We ran SOGGA on tetragonal InZn (space group I4₁/amd) and found that its volume per atom is 19.4 A^3/atom.